Calculated properties

ordered Ba$_{0.5}$Sr$_{1.5}$ScO$_{3}$ (space group C2) by r²SCAN (remark: doubtful: it includes the strain energy of another functional's geometry) => ΔE$_{f}$ -2.9 eV/atom
La$_{3}$Pd$_{4}$Hg$_{4}$ (space group Immm) by optB88-vdW (remark: doubtful: it includes the strain energy of another functional's geometry) => ΔE$_{f}$ -0.8 eV/atom
Ge$_{3}$Nb$_{3}$N$_{4}$O$_{6}$ (space group Amm2) by SevenNet-0 (machine-learned potential) => ΔE$_{f}$ -1.2 eV/atom
LaCoSn$_{6}$ (space group P4/mmm) by LDA (remark: doubtful: it includes the strain energy of another functional's geometry) => ΔE$_{f}$ -0.2 eV/atom
V$_{2}$Co$_{3}$NiSi$_{6}$ (space group R3m) by r²SCAN => ΔE$_{f}$ -0.3 eV/atom
BaBi$_{2}$Ga$_{2}$O$_{7}$ (space group R32) by GGA-PBEsol => ΔE$_{f}$ -1.8 eV/atom
Ni2PbGa2 (space group P63/mmc) by HSE => ΔE$_{f}$ -0.2 eV/atom
Cr6PdGa (space group Pm-3) by LAK (remark: doubtful: it includes the strain energy of another functional's geometry) => ΔE$_{f}$ 0.6 eV/atom